PET-OMat-S (machine-learned potential) gives AgCuTlInS4 (I-4, tetragonal) (on the lattice of AgCuTlInSe4) a lowest zone-centre optic mode frequency (negative when imaginary) of 35.21 cm^-1.

HSE03+SOC predicts that Ta2Mn (I4/mmm) has a lowest zone-centre optic mode frequency (negative when imaginary) of 149.7 cm^-1.

MACE-MPA-0 (machine-learned potential) gives Zr2Al (I4/mcm, tetragonal) (+3% uniaxial strain along [100]) a lowest zone-centre optic mode frequency (negative when imaginary) of 36.98 cm^-1.

PBEsol predicts that RhIn2 (P4/mmm) has a lowest zone-centre optic mode frequency (negative when imaginary) of 86.15 cm^-1.

HSE06 gives K2PtAs2 (Cmcm, orthorhombic) a lowest zone-centre optic mode frequency (negative when imaginary) of 29.10 cm^-1.

rVV10 gives SiCl3 (R-3, rhombohedral) (at 2 GPa) a lowest zone-centre optic mode frequency (negative when imaginary) of 48.88 cm^-1.

PBEsol predicts that Cu2ZnBr4 (P-42m, tetragonal) (at 1.5 GPa) has a lowest zone-centre optic mode frequency (negative when imaginary) of 44.32 cm^-1.

r²SCAN gives SrIrCuZn (R3m, rhombohedral) a lowest zone-centre optic mode frequency (negative when imaginary) of 62.59 cm^-1.